DFT results

Q: What does r2SCAN give for a Zn atom (bonded to 4 O; 3.41 Å from the defect) at interstitial H (charge -1; as H on metal; nearest metals In at 1.8 Å, In at 1.9 Å, Zn at 2.9 Å, Zn at 3.0 Å and Zn at 3.2 Å) in indium zinc oxide (amorphous, 1 In per 1 Zn) (remark: not checked against measurements; a learned potential made the glass; usually not the lowest form at this charge; without the cell's charged background, about 0.2 eV higher per unit of positive charge; with the core hole its sign may differ)?
A: The initial-state ΔBE(Zn 1s) vs. the Zn mean in the defect-free film is 0.14 eV and the initial-state chemical shift of the Zn 1s XPS binding energy from the same atom's defect-free value is 0.02 eV.